Simulation summary

According to r2SCAN on HSE06 geometries, a complex of hafnium-site aluminum and oxygen-site nitrogen in Hf1 O4 Zr1 in Pc (polar orthorhombic phase, Hf and Zr in alternate (001) planes, charge +3, spin 1/2, on the O site with 2 Hf and 1 Zr at a mean 2.11 Å, about C1 symmetry, nucleus: Zr with 7 O at 2.05 to 2.32 Å, 3.11 Å from the atom with the most spin) (remark: the isotropic part is numerically unsure by about 3 MHz; the isotropic part lacks core polarization; in a test radical the isotropic part was over 25% off the all-electron value) has a ⁹¹Zr Fermi contact term A_iso of -13.8 MHz.
At the DD-PBE0 on HSE06 geometries level, a complex of zirconium-site scandium and an oxygen-site vacancy in m-ZrO2 (charge +2, spin 1/2, on the O site with 3 Zr at a mean 2.09 Å, about C1 symmetry, nucleus: Zr with 7 O at 2.05 to 2.36 Å, 2.36 Å from the atom with the most spin) (remark: the isotropic part is numerically unsure by about 3 MHz; the isotropic part lacks core polarization) shows a ⁹¹Zr Fermi contact term A_iso of 7.81 MHz.